gaseous Mo(C2HF2N)(CO)5 (C2HF2N has SMILES [C-]#[N+]C(F)F), from the crystal with space group P-1, 2 formula units per primitive cell, hypothetical packing copied from the Cr analogue / rev-vdW-DF2 / lowest harmonic vibrational wavenumber: 3 cm^-1